Simulation summary

(101) surface of α-cristobalite SiO2 with a single-silanol density of 4.9 nm⁻², C atom (in C6H19BHfN3O2; bonded to 3 H and N; one of 6 alike) of the adsorbed product of the step B-O-H* + Hf(NMe2)4 → B-O-Hf(NMe2)3* + HNMe2 (earlier: BCl3 binds at O-H and loses Cl as HCl, then H2O replaces the grafted group's Cl with OH, releasing HCl (twice)), adsorbate coverage of 0.61 per nm² by PBEsol ΔSCF on r2SCAN+rVV10 geometries (remark: not checked against measurements; the product may have lower forms) => shift of the carbon 1s binding energy from that of carbon bonded to 3 H and one N in tetrakis(dimethylamino)hafnium vapour -0.22 eV